indium zinc oxide (amorphous, 1 In per 2 Zn), O atom (bonded to 2 In and 2 Zn; 3.80 Å from the defect) at interstitial H (charge -1; as a hydroxyl; nearest metals Zn at 2.2 Å, Zn at 2.4 Å, Zn at 2.5 Å, In at 2.7 Å and In at 2.7 Å); r2SCAN (remark: not checked against measurements; a learned potential made the glass; metals trap two of the electrons, and in HSE06 such forms are almost never as stable as charge +1; includes a lasting rearrangement of the glass; without the cell's charged background, about 0.2 eV higher per unit of positive charge; with the core hole its sign may differ); initial-state O 1s binding-energy shift (relative to its element's mean in the defect-free film): -0.09 eV; initial-state O 1s binding-energy shift (relative to the same atom without the defect): -0.03 eV
a-Ga2O3, O atom (bonded to 3 Ga; 3.53 Å from the defect) (the higher in shift of 2 such) at interstitial H (charge -1; as a hydroxyl; nearest metals Ga at 2.4 Å, Ga at 2.4 Å, Ga at 2.5 Å, Ga at 3.0 Å and Ga at 3.2 Å); r2SCAN (remark: not checked against measurements; a learned potential made the glass; metals trap two of the electrons; without the cell's charged background, about 0.2 eV higher per unit of positive charge; with the core hole its sign may differ); initial-state O 1s binding-energy shift (relative to its element's mean in the defect-free film): 0.49 eV; initial-state O 1s binding-energy shift (relative to the same atom without the defect): 0.04 eV
amorphous oxide with a metal composition of In:Ga:Zn = 1:4:1, O atom (bonded to 3 Ga and 1 Zn; 2.89 Å from the defect) at an O vacancy (charge +2; the missing O was bonded to 1 In, 2 Ga and 1 Zn; nearest metals In at 2.4 Å, Ga at 2.5 Å, Zn at 2.7 Å, Ga at 2.8 Å and Zn at 3.2 Å); r2SCAN (remark: not checked against measurements; a learned potential made the glass; includes a lasting rearrangement of the glass; without the cell's charged background, about 0.2 eV higher per unit of positive charge; with the core hole its sign may differ); initial-state O 1s binding-energy shift (relative to its element's mean in the defect-free film): 0.13 eV; initial-state O 1s binding-energy shift (relative to the same atom without the defect): 0.02 eV
gallium zinc oxide (amorphous, 2 Ga per 1 Zn), O atom (bonded to 3 Ga; 2.78 Å from the defect) at interstitial H (charge -1; as H on metal; nearest metals Zn at 1.7 Å, Ga at 1.7 Å, Ga at 2.8 Å, Ga at 3.0 Å and Ga at 3.4 Å); r2SCAN (remark: not checked against measurements; a learned potential made the glass; usually not the lowest form at this charge; without the cell's charged background, about 0.2 eV higher per unit of positive charge; with the core hole its sign may differ); initial-state O 1s binding-energy shift (relative to its element's mean in the defect-free film): 0.26 eV; initial-state O 1s binding-energy shift (relative to the same atom without the defect): 0.19 eV